Task: estimate the r2SCAN+rVV10 result for SrF2 (111) [Fm-3m] with a Rb2PtCl6 (111) [Fm-3m] overlayer.
Answer: work of separation 0.339 J/m², shortest distance across 2.63 Å and interface dipole -0.320 eV

Q: What does r2SCAN+rVV10 give for CuPN$_2$(110) deposited on AlInAs$_2$(112) [zincblende (110)]?
A: The work of separation is 1.10 J/m², the shortest distance across is 1.93 Å and the interface dipole is 0.246 eV.